Simulation summary

At the DFT-r2SCAN level, tetragonal PdRh2H2 (I4/mmm) shows a cell volume per atom of 9.5 Å³/atom. At the DFT-HSE06 level, cubic YNaFr2F6 (Fm-3m) shows a ΔH_f of -3.41 eV/atom. According to DFT-r2SCAN, tetragonal AuCuPd2Y4 (I4/mmm) has a D_calc of 7.93 g/cm3, a formation energy with respect to competing phases of 44 meV/atom, a cohesive energy of 4.72 eV/atom and a Fermi-level density of states of 0.67 per eV per atom. At the DFT-r2SCAN level, hexagonal GaAu2Sr2Si (P-6m2) shows a cell volume per atom of 24.9 Å³/atom. According to G0W0 from r2SCAN, CoSc(BO3)2 (R-3) (start: r²SCAN) has a smallest direct quasiparticle gap from G0W0 on top of r2SCAN of 3.57 eV and an offset of the smallest direct gap above the band gap in G0W0 starting from r2SCAN of 0.12 eV. According to r2SCAN+D4, NbS2Cl2 (C2/m) has a D_calc of 3.44 g/cm3 and a formation energy with respect to competing phases of -49 meV/atom. When NbS2Cl2 (C2/m) is measured, the density is 3.45 g/cm³ (monoclinic, X-ray density). According to DFT-PBEsol, rhombohedral TiHfH3 (R3m) has a magnetization M of 0.00 μB/atom. According to DFT-PBEsol, TiSi (Cmcm) has a line resistivity at 8 nm linewidth and 300 K (square cross-section) of 36.7 μΩ-cm. According to r2SCAN+D4, LiBiTe2 (R-3m) has a ΔH_f of -0.60 eV/atom. According to r2SCAN+rVV10, rhombohedral TiMgCl6 (R-3) has a theoretical Kane energy at the minimum direct band gap of 0.49 eV. At the DFT-PBEsol level, rhombohedral BiLiSe2 (R-3m) (remark: without LO-TO splitting) shows a top zone-centre optical mode of 230 cm⁻¹. At the r2SCAN+rVV10 level, tetragonal Pb3Cs2Te3Cl2 (I4/mmm) shows a theoretical E_gap of 1.40 eV. According to DFT-r2SCAN, LiScB2C2 (Cmc21) has a D_calc of 3.22 g/cm3, a formation energy with respect to competing phases of 86 meV/atom, a cohesive energy of 6.03 eV/atom and a Fermi-level density of states of 0.15 per eV per atom. According to DFT-r2SCAN, triclinic Al5ScMg3Si3N12 (P1) has a magnetization M of 0.00 μB/atom. At the DFT-r2SCAN level, hexagonal Nb2CaB6 (P6/mmm) shows a ΔH_f of -0.66 eV/atom. According to DFT-HSE06, BaBr2Cl (C2/m) has a theoretical minimum vertical gap between the valence and conduction bands of 3.30 eV. At the r2SCAN+rVV10 level, tetragonal BiBa2RbO (P4/mmm) shows a cell volume per atom of 32.1 Å³/atom. According to DFT-r2SCAN, ZrAuAl (F-43m) has a cell volume per atom of 20.8 Å³/atom. At the DFT-PBEsol level, BaNi2Ge2 (Pnma) shows an average linear CTE at 300 K from full quasi-harmonic PBEsol calculations of 12.6 ×10⁻⁶ K⁻¹ and a PBEsol thermal expansion mode cancellation ratio −α_neg/α_pos at 300 K of 0.0 %. According to r2SCAN+rVV10, rhombohedral CdRb4P2 (R-3m) has a cell volume per atom of 39.6 Å³/atom. According to DFT-PBEsol, trigonal Ta2ScC3 (P-3m1) has a line resistivity at 8 nm linewidth and 300 K (square cross-section) of 33.1 μΩ-cm. According to r2SCAN, quasi-harmonic to first order, cubic InLaLi2 (Fm-3m) has a direction-averaged linear expansion coefficient α_L(300 K) computed with the r2SCAN functional of 20.2 ×10⁻⁶ K⁻¹, a Grüneisen γ (300 K, r²SCAN) of 1.43 and a r2SCAN thermal pressure coefficient at 300 K of 2.39 MPa/K. According to DFT-r2SCAN, cubic Cu2LiGe (Fm-3m) has a plasma energy (minimum over polarisation directions) of 7.70 eV, an α_sol (flat surface) of 29 %, a −ε′/ε″ (633 nm) of 3.35, a reflectance at 633 nm of 80 %, a daylight transmittance at a film thickness of 10 nm of 76 % and a ΔR between polarizations at 633 nm of 0 points. At the r2SCAN+rVV10 level, monoclinic CuAgLu2Te4 (P2/m) shows a static ε_r of 15.7. According to DFT-r2SCAN, monoclinic CuLuTeSe (P21/m) has a magnetization M of 0.00 μB/atom. According to r2SCAN+rVV10, orthorhombic tellurium dioxide (Pna21) has a D_calc of 5.12 g/cm3, a formation energy with respect to competing phases of 85 meV/atom and a cohesive energy of 3.77 eV/atom. In the lab, TeO2 (P41212) shows a cohesive energy of 3.57 eV per atom (heats of formation). In the lab, TeO2 (tetragonal, P41212) shows a density of 5.99 g/cm³ (298 K, X-ray density). According to DFT-r2SCAN, tetragonal Be2SrGe2 (P4/nmm) has a ΔH_f of -0.28 eV/atom. According to r2SCAN+rVV10, monoclinic zirconium tetrachloride (C2/m) (remark: without LO-TO splitting) has a top zone-centre optical mode of 385 cm⁻¹. According to PBEsol, Reuss's bound at 300 K, trigonal Al2ScC2 (P-3m1) has a Reuss-averaged bulk modulus at 300 K (PBEsol) of 157.8 GPa. At the r2SCAN, for the best-conducting or the mean polarisation level, Mg2Pt2SnSb (R3m) shows a lowest plasmon energy for the most conductive or the average polarisation of 2.54 eV. According to rev-vdW-DF2, tetragonal ZnICl (P42/nmc) has a D_calc of 4.08 g/cm3. According to r2SCAN+rVV10, cubic thorium monoantimonide (Fm-3m) has a charge-current spin polarization P_j (majority spin positive) of 0.0 %.